A Ga atom (neighbours O at 1.82, 1.85 and 1.88 Å; H at 1.62 Å; nearest metal Zn at 2.96 Å; 1.62 Å from the defect) at an O vacancy holding two H (charge +2; as one H on metal and a hydroxyl; the missing O was bonded to 2 In, 1 Ga and 1 Zn; nearest metals Zn at 2.0 Å, Ga at 2.1 Å, In at 2.6 Å, In at 2.7 Å and Ga at 3.3 Å) in amorphous InGaZnO4 of low density (4.75 g/cm³) was studied in LAK on r2SCAN geometries (remark: such values missed their lab check; a learned potential made the glass), where its nuclear quadrupole coupling constant C_Q of ⁷¹Ga equals 14.7 MHz and its electric field gradient asymmetry parameter equals 0.60.
Within HSE06 on r2SCAN geometries, a Ga atom (bonded to 5 O at 1.85 to 2.02 Å) (the 3rd highest in coupling of 3 such) in Ga2O3 with an amorphous structure (defect-free quenched configuration #2) (remark: such values missed their lab check; a learned potential made the glass) is found to have a nuclear quadrupole coupling constant C_Q of ⁷¹Ga of -16.0 MHz.